compound & symmetry & theory & HSE06 overall share of valence-band-edge spins along a single axis [%] & CBM spin splitting (HSE06) [meV] & linear spin-splitting coefficient at the conduction band minimum (HSE06) [eV Å] & proportion of Rashba-type spin texture at the CB edge calculated with HSE06 [%] & valley splitting at the valence band maximum (HSE06) [meV] & HSE06 lowest direct band gap minus fundamental band gap, both including spin–orbit coupling [eV] \\
\hline
Al$_{2}$SbAs & I-42d & HSE06 with spin-orbit coupling & 51 & 0.000 & 0.01 & 0.00 & 0.000 & 0.00 \\